Crystal & Space group & expt. & Method & Calculated electronic band gap [eV] \\
\hline
rocksalt BaTe & - & - & HSE06 & 2.30 \\
Br3CuZn & C222 & - & HSE06 & 2.97 \\
LuNbO4 & Cmm2 & - & HSE06 & 4.76 \\
CuFe2S6 & P21/c & - & HSE06 & 0.00 \\
NaCl-type LuN & - & band gap 1.55 eV (rock-salt) & PBE & 0.00 \\
BiBrS & Pnma & optical gap 1.96 eV (optical absorption) & r2SCAN+rVV10 & 1.56 \\
half-Heusler BiPtY & - & - & HSE06 & 0.00 \\
pseudowollastonite-type NO2SiY & C2/c & - & r2SCAN & 4.73 \\